Calculated properties

1. gaseous SiH2MeCl, name: chloro(methyl)silane: ωB97M-V//ωB97X-D3(BJ) (remark: not checked against measurements; the ion is at best metastable) anion vertical electron detachment energy (VEDE) 1.67 eV
2. gaseous IO2⁺, singlet, cation of: iodine dioxide: ωB97X-D3(BJ) harmonic wavenumber of normal mode 1 of 3 in order of increasing frequency 284 1/cm, harmonic wavenumber of normal mode 2 of 3 in order of increasing frequency 719 1/cm, harmonic wavenumber of normal mode 3 of 3 in order of increasing frequency 816 1/cm
3. adsorbate-free Mo(110), N atom (in NH2; bonded to 2 H, and to 2 Mo of the surface; one of 2 alike) of the adsorbed product of the step N2H4 → NH2* + NH2* (N2H4 dissociates at its N-N bond), coverage = 0.89/nm2: r²SCAN ΔSCF on r²SCAN+rVV10 geometries (remark: the product may have lower forms) nitrogen 1s electron binding energy below the Fermi level after calibration against a single experimental peak 398.04 eV
4. Pt3 adsorbed on single-layer 1T-SnS2, lowest-energy structure found, surface reactions included: r²SCAN+rVV10 (remark: this method missed its lab check; it reacts with the surface, and a lower structure may well be missing) −E_form per atom of the adsorbed cluster, relative to isolated adatoms (positive = stable) 0.68 eV, E_form per atom (vs. bulk metal) 0.46 eV, binding energy per atom relative to free atoms (positive = bound) 5.65 eV
5. zircon-type HfSiO4, Hf vacancy next to an interstitial H atom (V_Hf–H_i), charge -1, C1 symmetry, local vibrational mode: the 2nd highest of 3 found about its light atoms, mainly a stretch of Si-O, in a phonon gap: RPBE at r²SCAN's lattice (remark: its lab check passed, but had no case like this; further local modes may be missing) harmonic vibrational wavenumber 759 1/cm
6. bulk crystalline NiCl2 in R-3m, etch reaction NiCl2(s) + 2 C2H6(g) → Ni(C2H5)2(g) + 2 HCl(g): RPBE//r²SCAN+rVV10 (remark: only r2SCAN+rVV10 has a lab check's verdict) energy change of the overall reaction per etched atom 3.71 eV
7. Mo_3 supported on Si(100)(2×1)-F, two F per dimer (one on each dimer atom), lowest-energy structure found, surface reactions included: GGA-PBEsol (remark: the same calculation in r2SCAN+rVV10 missed its lab check; an atom lies within the surface; it reacts with the surface, and a lower structure may well be missing) E_form per atom (vs. bulk metal) 2.10 eV, binding energy per atom relative to free atoms (positive = bound) 5.02 eV
8. Al3 Pt5 in Pbam, orthorhombic, relaxed using the r2SCAN functional, c the shortest axis and b the longest: PBEsol + Boltzmann transport with a constant mean free path (remark: the same calculation in r2SCAN missed its lab check) single-band carrier concentration at 295 K from the absolute value of the mean R_H 1.11 ×10²² cm⁻³, Hall mobility at 295 K normalized to a 1 nm mean free path 2.82 cm²/(V s)
9. c-In2O3, substitutional Zr impurity at the In site (Zr_In), Wyckoff position 24d, coordinated by 6 O at an average distance of 2.19 Å: r²SCAN closest zirconium–oxygen distance, charge state +1 2.08 Å, Δr(Zr) from the lattice site, q = +1 0.00 Å
10. reactant complex of the gas-phase abstraction Al(CH3CH(CH3)O)(CH3)2 + OH → Al(CH3CH(CH3)O)(CH2)(CH3) + H2O, total electron spin 1/2: ωB97X-D3(BJ) C–H distance (bond broken in the reaction) 1.09 Å, MBO of the C–H bond that breaks in the reaction 0.95, r(O–H) for the bond made in the reaction 3.01 Å, Mayer bond index of the O-H bond that the reaction creates 0.00
11. Cu2 adsorbed on NH2-terminated α-cristobalite SiO2(101) with 4.9 groups per nm², unreacted adsorbed state: HSE06+D3(BJ)//r²SCAN+rVV10 (remark: the same calculation in r2SCAN+rVV10 missed its lab check; may include a change of the surface itself; the surface is metastable, as it has a lower form) energy of the heaped or upright form less the flat-lying form 0.07 eV
12. S_Sn in a puckered SnS single layer without substrate: dielectric-dependent range-separated hybrid r²SCAN maximum stable defect charge q_max 2 e, lowest stable charge state -2 e
13. HF adsorption on fluorinated β-Ga2O3(010) (2.9 F_t and 8.7 F_br per nm²), coverage 0.73 × 10¹⁴ cm⁻², molecular state: r²SCAN+rVV10 (remark: the surface is metastable, as it has a lower form) net atoms-in-molecules (Bader) charge on the adsorbate 0.01 e, ΔE_vac on adsorption -0.14 eV
14. hydroxylated m-HfO2(-111) slab with 2.3 singly coordinated and 2.3 bridge-bonded OH groups per nm² of surface, C atom (in CHO2; bonded to H and 2 O) of reacted HCOOH (split into CHO2 (on Hf) and H (on O)), coverage = 0.76/nm2: PBEsol ΔSCF on r²SCAN+rVV10 geometries (remark: its lab check passed, but had no case like this; other products may be lower; less sure, as electrons probably drifted into a level that the hole pulls down) C 1s XPS binding energy referred to the vacuum level of the surface before adsorption and calibrated to a single measured peak 293.68 eV
15. Pd1 Te2 in P-3m1, trigonal: PBEsol + Boltzmann transport with electron-phonon scattering (remark: the same calculation in r2SCAN missed its lab check; without dispersion, so weakly bound layers or chains may lie too far apart) a-axis phonon-limited resistivity at 295 K 16.3 micro-ohm cm, ρ_c(295 K), phonon-limited 19.7 micro-ohm cm, resistivity due to phonon scattering at T = 295 K (1/σ_avg, with σ averaged over directions) 17.3 micro-ohm cm, phonon-limited electron mean free path at 295 K, calculated as ρλ divided by the phonon-limited resistivity 7.33 nm
16. S⁻ + GeS⁺ ion-pair channel of gas-phase GeS2 under electron impact: r²SCAN-D4//ωB97X-D3(BJ) (remark: not checked against measurements) 0 K thermochemical limit for the reaction 10.75 eV
17. formation of cyclo[CCH(O)CHCHCHCH]* and H* from cyclo[CCH(O)CHCHCHCH2]* on the Rh(211) facet: rev-vdW-DF2 (remark: this method missed its lab check) barrier height from the adsorbed reactant to the transition state 0.76 eV
18. Cu2 Li1 P2 in I4/mmm, tetragonal, r²SCAN geometry: HSE06 + Boltzmann transport with a constant mean free path (remark: the same calculation in r2SCAN missed its lab check) ordinary low-field Hall coefficient R_H for B ∥ a at 295 K (negative for electrons) 2.67 ×10⁻¹⁰ m³/C, ordinary weak-field Hall coefficient at 295 K with the field along the c axis (negative for electron-like carriers) 1.59 ×10⁻¹⁰ m³/C, directionally averaged low-field Hall coefficient R_0 at T = 295 K 2.31 ×10⁻¹⁰ m³/C
19. the reaction Ir(EtCp)(CO)2* → Ir(EtCp)(CO)* + CO* on Ir(111): rev-vdW-DF2 (remark: this method missed its lab check) barrier height from the adsorbed reactant to the transition state 0.19 eV, apparent activation barrier, referenced to the gas-phase reactant -3.44 eV
20. gas-phase dissociative attachment (e + SiCl3(NH3) → NH3 + SiCl3⁻): ωB97M-V//ωB97X-D3(BJ) (remark: not checked against measurements) 0 K thermochemical limit for the reaction -2.69 eV
21. O vacancy near the amorphous Al2O3/amorphous InGaZn4O7 interface, 0.2 Å into the amorphous Al2O3 from interface 1, at a site bonded to 1 Al + 1 Ga + 2 Zn, Fermi level at the VBM of amorphous InGaZn4O7, against O2 molecules: r²SCAN (remark: one site in one model; a nearby site is lower; a lower state of another sort isn't counted; not converged with the cell's size; a lower structure may be missing; not checked against measurements) ΔE_f, charge state +2 1.60 eV
22. the gas-phase dissociative electron attachment e⁻ + ZrClBr → ZrCl + Br⁻: B2GP-PLYP-D3(BJ)//ωB97X-D3(BJ) (remark: not checked against measurements; a ground state's spin is unsure) 0 K thermochemical limit for the reaction 1.59 eV
23. the reaction CH3N* → CH3* + N* on Ru(0001): optB88-vdW//rev-vdW-DF2 (remark: not checked against measurements) surface reaction energy ΔE, each adsorbate in its own cell -0.13 eV
24. NiCl on Ni(111): r²SCAN+rVV10//rev-vdW-DF2 (remark: the same calculation in rev-vdW-DF2 missed its lab check) formation energy referenced to solid Ni and gas-phase HCl and H2 -0.40 eV
25. Si27C18O45H54 model of organosilicate glass (SiCOH) with a methyl-to-silicon ratio of 2:3, reaction Si-CH3 + H2 → Si-H + CH4 of one molecule with one Si-CH3 bond, at a typical Si–C linkage of 1.84 Å, target Si bonded to 3 O and 1 C, leaving C to 3 H and 1 Si, with Si–C–X angles of 110°, 110° and 111°: rev-vdW-DF2 on r²SCAN+rVV10 geometries (remark: barely checked against measurements; the glass is a bond-switching model; other bonds change too; probably about 0.2 eV too low, to judge by coupled cluster on molecules) reaction barrier measured from the free molecule and the empty glass 2.92 eV, ΔE‡ relative to the molecule's lowest minimum beside the bond 3.06 eV
26. InGaZnO4 in the amorphous phase, Ga atom (neighbours O at 1.84, 1.85 and 1.87 Å; H at 1.69 Å; nearest metal Ga at 2.97 Å; 1.69 Å from the defect) at interstitial H (charge -1; as H on metal; nearest metals Ga at 1.7 Å, Zn at 1.7 Å, Ga at 3.0 Å, In at 3.3 Å and Ga at 3.4 Å): r²SCAN (remark: not checked against measurements; a learned potential made the glass; the structure isn't a minimum in HSE06; usually not the lowest form at this charge; without the cell's charged background, about 0.2 eV higher per unit of positive charge; with the core hole its sign may differ) initial-state chemical shift of the Ga 1s binding energy from its mean in the defect-free film -0.03 eV, Ga 1s BE shift (initial state only, same atom, defective minus pristine) 0.04 eV
27. nitrided SiO2 on 4H-SiC(11-20), Si atom (bonded to 1 N at 1.89 Å and 2 C at 2.05 to 2.08 Å; 0.0 Å from the defect's centre; 0.4 Å into the 4H-SiC from the interface) at a Si dangling bond (backed by two C and one N) (charge -1; 0.4 Å into the 4H-SiC from the interface) in a stack: HSE (remark: one small model of the interface) silicon partial atomic charge (IAO scheme, ground state) 0.38 e
28. 4H-SiC, interstitial H atom next to an interstitial O atom (H_i–O_i), ground-state structure at each charge state q: DD-r²SCAN (remark: not checked against measurements) lowest principal value of the defect elastic dipole, q = +1, Fermi energy at the valence-band maximum (expansion positive) 5.5 eV, intermediate principal value of the elastic dipole tensor (positive = expansive) for charge state +1, Fermi level at the VBM 12.0 eV, largest elastic dipole eigenvalue at charge +1, Fermi energy at the valence-band maximum (positive if the lattice expands) 32.2 eV
29. amorphous Al2O3 surface with an OH density of 7.2 nm⁻², reaction C4H11O3Si* + H* → C4H10 + H2O3Si* at a full inhibitor layer of butyltrihydroxysilane (bound by Si(nBu)(OH)3 + OH* → SiC4H11O3* + H2O; 3.6 per nm²), 1.11 nm² periodic slab model: transition-state theory on ωB97M-V//r²SCAN+rVV10 (remark: r2SCAN+rVV10 missed its lab check on layers' densities and losses; one patch of a glass that a learned potential made; the slab has a lower form) E_a,des of the gaseous product at 250 °C (Arrhenius) 0.33 eV, log10(k_des/s⁻¹) of the gaseous product at 250 °C 12.2
30. h-BN in P6_3/mmc, hexagonal, interstitial H atom next to an interstitial H atom (H_i–H_i), at the measured lattice, charge -1, spin 1/2, about C2h symmetry, nucleus: N with 3 B at 1.43 to 1.49 Å, 2.25 Å from the atom with the most spin, mean of 4 alike: HSE (remark: this charge is never the stable one) p-orbital spin population in the atom's PAW sphere 0.021 electrons
31. CHCHCHCHC on W(110): rev-vdW-DF2 net QTAIM charge on the adsorbate -1.84 e, work function shift on adsorption at 1 adsorbate per 1.14 nm² -0.49 eV, largest harmonic frequency of the adsorbed species 3056 1/cm
32. Si3Ge (space group P-4m2) in which In replaces 0.694% of the Si atoms (2.5×10²⁰ cm⁻³), ordered alloy, periodic array of neutral dopants, site beside 2 Si and 2 Ge, at the undoped r2SCAN lattice, site symmetry mm2, no spin-orbit coupling: TASK on r²SCAN geometries (remark: the same calculation in HSE06 missed its lab check; another form is close in energy, and other methods may prefer it) theoretical carrier-induced bandgap shift at matched hole density (undoped host, uniform neutralising background) 0.006 eV, m*_opt (undoped host + jellium, same hole concentration) 0.287 m_0, unscreened plasma energy of the pristine host with as many holes and a uniform compensating background charge 1.10 eV